Simulation summary

Calculations on Al-terminated Al3Ta(110) with an adlayer of CH (1.4 nm² surface supercell) with rev-vdW-DF2 (remark: not checked against measurements; the surface itself rearranges) yield an average formation energy per adsorbate at a coverage of 8.6 nm⁻², relative to gas-phase CH4 and H2 of 1.64 eV, an average formation energy per adsorbate at a coverage of 9.3 nm⁻², relative to gas-phase CH4 and H2 of 1.68 eV and an average formation energy per adsorbate at a coverage of 10.0 nm⁻², relative to gas-phase CH4 and H2 of 1.72 eV.
Calculations on the intermediate in the aqueous cleavage of the Si-N bond of Si(OH)2-NH in the ring Si(OH)2NH(SiH2NH)2 (a cluster model of silicon nitride) by OH⁻ (3 further explicit waters, etchant at 1 mol/L, associative path; at this point: adduct) with ωB97M-V/SMD//B3LYP-D4 yield a Wiberg bond order between the central Si and the leaving N of 0.71, an IAO partial charge of the central Si of 1.76 e and a net atomic charge of the leaving N from IAO population analysis of -1.19 e.
Calculations on a P–F defect pair (PSi–FC) in 4H-SiC (4H host, defect charge +2, C site (C–Si 4 × 1.89 Å) and Si site (Si–C 4 × 1.89–1.90 Å)) with r2SCAN meta-GGA (remark: such values missed their lab check) yield an initial-state Si 2p core-level binding-energy shift relative to the perfect crystal, averaged over 2 atoms 2.4 Å from the defect center of 1.77 eV, an initial-state C 1s BE shift vs. pristine bulk (one atom, 2.4 Å from defect center) of 1.43 eV, an initial-state Si 2p BE shift vs. pristine bulk (one atom, 2.6 Å from defect center) of 1.58 eV, an initial-state C 1s BE shift vs. pristine bulk (one atom, 2.6 Å from defect center) of 1.27 eV, an initial-state C 1s BE shift vs. pristine bulk (one atom, 2.7 Å from defect center) of 1.27 eV and an initial-state C 1s core-level binding-energy shift relative to the perfect crystal, averaged over 2 atoms 3.0 Å from the defect center of 0.91 eV.
With B2GP-PLYP-D3(BJ)//ωB97X-D3(BJ), we obtain for the gas-phase ion-pair dissociation e⁻ + NiCl2(OH2) → NiCl(OH2)⁺ + Cl⁻ + e⁻ (remark: not checked against measurements) a thermodynamic threshold (T = 0 K) of 7.86 eV.
Calculations on a self-supporting film (orientation (0001), thickness 1.07 nm) of hexagonal Ru (P63/mmc) (5 atomic planes, ordered array of 7.9 H adatoms per nm² on the upper surface, at 300 K, current flow in the [11-20] direction, resolved by projecting onto atom-centered spheres) with r2SCAN meta-GGA yield a G_ads/G_total (ballistic, adsorbed H) of 0.1 %, a proportion of the total ballistic conductance G_bal in atomic plane 1, counting from the top of 24.3 %, a proportion of the total ballistic conductance G_bal in atomic plane 2, counting from the top of 15.8 %, a proportion of the total ballistic conductance G_bal in atomic plane 3, counting from the top of 16.6 %, a proportion of the total ballistic conductance G_bal in atomic plane 4, counting from the top of 18.0 % and a proportion of the total ballistic conductance G_bal in atomic plane 5, counting from the top of 25.3 %.
Calculations on B on Si's site next to a vacancy of N in beta-Si3N4 (P63/m) (charge 0, on the N site with 3 Si at 1.73 Å) with r2SCAN meta-GGA (remark: the vacancy's electrons may be shared out unevenly) yield a mean Bader charge per atom for 3 N atoms lying 1.9 Å from the defect center of -2.28 e, a mean Bader charge per atom for 2 Si atoms lying 2.4 Å from the defect center of 2.29 e, a N Bader charge (one atom, 2.8 Å from the defect center) of -2.29 e, a mean Bader charge per atom for 2 N atoms lying 3.0 Å from the defect center of -2.31 e, a mean Bader charge per atom for 2 N atoms lying 3.1 Å from the defect center of -2.30 e and a mean Bader charge per atom for 2 Si atoms lying 3.4 Å from the defect center of 3.08 e.
Calculations on La on Zr's site in HfZrO4 (Pc) (polar orthorhombic phase, Hf and Zr in alternate (001) planes, charge +1, spin 1, about C1 symmetry, nucleus: O with 1 O at 2.08 Å, 2 Hf at 2.20 to 2.31 Å and 2 Zr at 2.22 to 2.27 Å, 6.4 Å from the atom with the most spin) with DD-PBE0 on HSE06 geometries (remark: a lower, rearranged state exists; the defect's images may have set the spin's place) yield an isotropic part of the ¹⁷O hyperfine tensor of -33.3 MHz, a ¹⁷O anisotropic HFCC A_aniso (A∥ = A_iso + 2A_aniso) of -31.9 MHz, an e²qQ/h for ¹⁷O of -6.26 MHz and a spin density integrated over the atom's Voronoi cell of 0.391 electrons.
Calculations on the etch step (*N)2(*NH)GaCl → the surface without it + GaCl(g) (GaCl leaving; once the site has reacted with 1 HCl) on clean (10-10) facet of GaN (0.99 nm² supercell) with r2SCAN+rVV10 (remark: it's only for a move to another site; the saddle covers only part of the step; the saddle may be that of another motion) yield a zero-point correction to the activation barrier of -0.08 eV.
With r2SCAN+rVV10, we obtain for wurtzite GaN alloyed with In at 25% of the cation sites (zero pressure, one Ga36In12N48 SQS) a density ρ of 6.441 g/cm^3, an effective polar phonon frequency (⊥ c) of 527 cm-1 and an effective polar phonon frequency parallel to c of 502 cm-1.
Calculations on the reaction O-H* + Mo(MeCp)(CO)2(NO) → O-Mo(CO)2(NO)* + MeCpH (Mo(MeCp)(CO)2(NO) = dicarbonyl(methylcyclopentadienyl)(nitrosyl)molybdenum) on SiOCH model surface of methylated a-SiO2 (2.8 Si-CH3/nm², 1.4 OH/nm²) (1.45 nm² slab cell, gas phase at 10 Pa) with transition-state theory on HSE06-D3(BJ)//r2SCAN+rVV10 (remark: r2SCAN+rVV10 missed its lab check on sticking probabilities; one patch of a glass that a learned potential made; the slab may have a lower form) yield a log10(r_net / s⁻¹) per site at 150 °C, competing reactions neglected of -8.5, a log10(r_net / s⁻¹) per site at 250 °C, competing reactions neglected of -6.7, a log10(r_net / s⁻¹) per site at 350 °C, competing reactions neglected of -5.9 and a log10(r_net / s⁻¹) per site at 450 °C, competing reactions neglected of -5.3.
With ωB97M-V//ωB97X-D3(BJ), we obtain for the unimolecular decomposition C2HCl3⁻ → Cl⁻ + CCl2CH in vacuum (parent molecule: trichloroethylene) (remark: not checked against measurements) a reaction energy for dissociation at 0 K of 0.91 eV.
Calculations on substitutional O on the N site (ON) in AlN (charge 0, spin 1/2, about Cs symmetry, nucleus: O with 4 Al at 1.85 to 2.03 Å, part of the defect, 2.03 Å from the atom with the most spin) with HSE06 hybrid DFT (remark: this charge is never the stable one) yield an isotropic part of the ¹⁷O hyperfine tensor of -254 MHz, a ¹⁷O anisotropic HFCC A_aniso (A∥ = A_iso + 2A_aniso) of -9.48 MHz, an e²qQ/h for ¹⁷O of -0.87 MHz, a η_EFG of 0.35, a spin density integrated over the atom's Voronoi cell of 0.108 electrons and a s-projected spin magnetization within the atom's PAW sphere of 0.026 electrons.
Calculations on interstitial Al (Al_i) in cubic LiAl (Fd-3m) with r2SCAN + defect scattering theory (remark: not checked against measurements; may not be converged with the cell's size; a host atom left its site as it relaxed; another form has nearly the same energy) yield a residual resistivity increase per at.% of defects, dilute limit of 45.3 μΩ cm per at.%.
With PBEsol on r2SCAN+rVV10 geometries, we obtain for a vacancy of O at the 180° domain wall on (100) in polar orthorhombic (Pca21) HfO2 (with the tetragonal pattern reversed and the polar layers in register, charge +1, defect at (0.25, 0.75, 0.25) of the non-polar parent's cell, 3-fold O site, one defect per 51 Å² of wall) (remark: not checked against measurements; the wall slides freely from some places; uncorrected for its images' field, which can attract the wall) a defect–domain-wall binding energy (positive = attractive) of 0.557 eV.
Calculations on the gas-phase ligand-exchange reaction Rh(CH2CHCH2)(CO)2 + AlH3 → RhH(CO)2 + AlH2(CH2CHCH2) with ωB97M-V//ωB97X-D3(BJ) (remark: not checked against measurements) yield a singlet TS enthalpy at 298 K with respect to the isolated reactants (step 1 of 2) of -68.2 kJ/mol.
With DFT (PBEsol), we obtain for Ti-alloyed polar Pca2₁ Hf0.5Zr0.5O2 with Ti on 6.25% of cation sites ((001) film under -1% biaxial strain, one quasirandom Hf15Zr15Ti2O64 supercell, lowest of the unconstrained polarization-reversal paths found, 32 f.u. reversed) (remark: not checked against measurements; the path passes a structure below both polar states) a ferroelectric switching barrier of 30.3 meV per formula unit.
With DFT (PBEsol), we obtain for the Al vacancy on Al/Sc-terminated C15 Al2Sc(110) (ideal surface with the energetically preferred termination) (remark: not checked against measurements; its lowest form is Al vacancy plus Al on Sc's site plus Sc on Al's site; this ideal face wouldn't be stable in equilibrium) a 300 °C effective formation energy referred to the bulk crystal at stoichiometry of 0.94 eV.
Calculations on an O atom (bonded to 2 In and 1 Zn; 2.17 Å from the defect) at an O vacancy (charge +2; the missing O was bonded to 3 In and 1 Ga; nearest metals In at 2.0 Å, Ga at 2.2 Å, In at 2.4 Å, In at 2.8 Å and Zn at 3.5 Å) in a-InGaZnO4 (low density, 4.75 g/cc) with r2SCAN meta-GGA (remark: such values missed their lab check; a learned potential made the glass) yield an electric quadrupole coupling constant C_Q of the O-17 nucleus of 4.70 MHz and a quadrupolar asymmetry of 0.37.
With r2SCAN+rVV10, we obtain for the reaction [C6H5N]H* + Ru(EtCp)2 → [C6H5N]Ru(EtCp)* + EtCpH (Ru(EtCp)2 = bis(ethylcyclopentadienyl)ruthenium) at a full inhibitor layer of aniline (bound by aniline + OH* → C6H6N* + H2O; 3.6 per nm²) on native cobalt oxide, modelled as wurtzite CoO(0001) with 5.7 bridging OH/nm² (1.40 nm² surface unit cell) (remark: not checked against measurements; from a constrained structure, not a true saddle) an ETS relative to the separated reactants of 4.86 eV and an activation energy from the adsorbed state of 5.61 eV.
With B3LYP-D4/C-PCM, we obtain for the cleavage of the Ge–Si bond by H3PO4 in water for the Ge(SiH3)(OH)2-SiH3 cluster model of SiGe (with 3 extra water molecules treated explicitly, 1 mol L⁻¹ etchant, direct pathway involving no adduct) (remark: this method missed its lab check; ωB97M-V's barriers for Ge and SiGe are far above those from measured etch rates) a Gibbs free energy at 25 °C of the upper point relative to the lower point (points taken from the ωB97M-V barrier) of 150.9 kJ/mol.
Calculations on the Al PKA in Al2O3 (corundum structure, PKA coordinated by 6 O, 190-atom supercell, T = 0 K, recoil direction about 3° from [10-10] and 37° from the direction to a bonded neighbor, impact parameter 0.6 Å with the Al atom 2.7 Å ahead, single trajectory at a PKA energy of 88.7 eV) with RPBE on r2SCAN geometries (remark: not checked against measurements) yield a stored energy of the relaxed damage of 7.86 eV.
With scalar-relativistic Hartree-Fock, we obtain for an isolated Cu⁰–W⁰ atom pair (lowest state found, referenced to the free atoms) (remark: not checked against measurements; lacks spin-orbit coupling, which matters here) an energy relative to the separated atoms at R = 1 Å of 149.3 eV, an energy relative to the separated atoms at R = 1.1 Å of 92.93 eV, an energy relative to the separated atoms at R = 1.2 Å of 58.95 eV, an energy relative to the separated atoms at R = 1.3 Å of 38.18 eV, an energy relative to the separated atoms at R = 1.4 Å of 25.30 eV and an energy relative to the separated atoms at R = 1.5 Å of 17.16 eV.
Calculations on the etch step (*Si)3SiBr + HF(g) → (*Si)2SiBrF + *SiH (HF breaking the Si-Si back bond) on H-terminated Si(111) (one H per surface Si atom) (1.15 nm² supercell) with RPBE//r2SCAN+rVV10 (remark: r2SCAN+rVV10 missed its lab check on barriers; other bonds change too) yield an activation barrier relative to the adsorbed reactants of 2.24 eV, a TS energy relative to isolated reactants of 2.18 eV and an Ea (reverse) of 1.83 eV.
Calculations on the reaction SiH2I2(g) + Si2H6(g) → SiH3SiH2I(g) + SiH3I(g) with transition-state theory with Eckart tunneling on PBE0-D3(BJ)//ωB97X-D3(BJ) (remark: not checked against measurements) yield a log10 rate constant (cm3 molecule-1 s-1, 100 °C, high-P limit) of -41.7, a log10 rate constant (cm3 molecule-1 s-1, 200 °C, high-P limit) of -35.9, a log10 rate constant (cm3 molecule-1 s-1, 300 °C, high-P limit) of -32.1 and a log10 rate constant (cm3 molecule-1 s-1, 400 °C, high-P limit) of -29.4.
Calculations on dissociative electron attachment to gas-phase IrHCl2 yielding Cl⁻ and IrHCl with r2SCAN-D4//ωB97X-D3(BJ) (remark: not checked against measurements) yield a thermodynamic threshold (T = 0 K) of 0.55 eV.
Calculations on the ligand transfer F* + Hhfac → hfac* + HF, which hands hfac to a top In atom (originally bonded to 6 F) on InF3(01-12) (1.17 nm² cell) with transition-state theory on HSE06-D3(BJ)//r2SCAN+rVV10 (remark: r2SCAN+rVV10 missed its lab check on barriers; the products lie above the transition state) yield a common logarithm of the elementary-step rate constant in s⁻¹ at 150 °C, referenced to the adsorbed state of 6.3, a common logarithm of the elementary-step rate constant in s⁻¹ at 250 °C, referenced to the adsorbed state of 7.6 and a common logarithm of the elementary-step rate constant in s⁻¹ at 350 °C, referenced to the adsorbed state of 8.5.
Calculations on the decomposition of surface-bound N2O to surface-bound N2 and oxygen adatom on Rh(111) with optB88-vdW//rev-vdW-DF2 (remark: the same calculation in rev-vdW-DF2 missed its lab check) yield an Ea from the adsorbed reactant of 0.10 eV and an apparent activation energy relative to the gas-phase reactant of -0.47 eV.
With PBEsol (partly with r2SCAN force constants), we obtain for BN (F-43m) a highest phonon frequency ν_max of 38.0 THz, an orientation-averaged slow shear wave velocity of 10.2 km/s, a speed of sound of the fast TA branch averaged over all directions of 11.1 km/s and an orientation-averaged P-wave velocity VP of 16.2 km/s.
With rev-vdW-DF2, we obtain for solid Zr(C15H28N3)(hmds)(NMe2)2 (C15H28N3 has SMILES CN(C)C(=NC1CCCCC1)[N-]C1CCCCC1) (molecular crystal, space group P-1, 2 formula units per primitive cell) a mean bond length ⟨d(Zr–N)⟩ of 2.175 Å, a shortest intermolecular H···H distance of 2.09 Å, a closest intermolecular C···H contact of 2.80 Å and a shortest intermolecular C···C distance of 3.64 Å.
With RPBE//rev-vdW-DF2, we obtain for the reaction HCl* → Cl* + H* on Si-terminated tetragonal MoSi2(112) precovered with 14.5 O per nm² (1.24 nm² cell) (remark: the surface itself rearranges; the layer has a lower arrangement that the search missed; the layer rearranges into a higher form than its reference, and a lower one may exist; may include a further rebuilding of the surface) an Ea from the adsorbed reactant of 0.91 eV.
With r2SCAN meta-GGA, we obtain for HfO2 in the tetragonal P42/nmc phase with 6.25% gadolinium and 6.25% tantalum substitution on the cation sublattice (zero pressure, one Hf28Gd2Ta2O64 SQS) (remark: not checked against measurements; the tetragonal cell is distorted, and is tetragonal only on average) an average high-frequency dielectric constant ε∞ of 4.74.
Calculations on interstitial hydrogen near the interface between SiO2 and Si(110) (Δz = 0.0 Å into Si from interface 2, 1 O bonded in the +1 state, 1 Si in the -1 state) with HSE06 hybrid DFT (remark: one site in one model) yield a net spin moment of the cell at charge 0 of 1 μB, a distance from the H atom to its nearest bonded neighbor, Si, in the 0 charge state of 1.498 Å, a net atomic charge on the H atom from IAO population analysis, charge state 0 of -0.14 e and a Hirshfeld spin population of the most spin-polarized atom, Si, charge state 0 of 0.38 μB.